| compound | symmetry | method | formation energy [eV per atom] |
|---|---|---|---|
| La-Au-Zn-Sn compound La2Au4Zn3Sn | P-4m2 | r2SCAN meta-GGA | -0.63 |
| CsRbSnSe2S | C2/m | r2SCAN+rVV10 | -1.11 |
| Cs2CuPdCl6 (cesium copper palladium chloride) | I4/mmm | r2SCAN+U+rVV10 | -1.39 |
| Sc2ZrC2 (scandium zirconium carbide) | R-3m | r2SCAN meta-GGA | -0.74 |
| Ba-Sr-Ni compound BaSr3Ni | Pm-3m | r2SCAN meta-GGA | 0.05 |
| Cs3Sc(AsO4)2 | P-3m1 | r2SCAN meta-GGA | -2.16 |
| Na4OAt2 | I4/mmm | r2SCAN+rVV10 | -1.34 |
| RbTlOsF6 (rubidium thallium osmium fluoride) | P312 | r2SCAN meta-GGA | -2.19 |
| Sr4In5Ge2 | P2/m | r2SCAN meta-GGA | -0.52 |
| NaCuNpSe3 (sodium copper neptunium selenide) | Cmcm | r2SCAN meta-GGA | -1.31 |
| ZnCr2O6 | C2/m | r2SCAN+U | -1.71 |
| BaSb2Te4 | Cmcm | r2SCAN+rVV10 | -0.63 |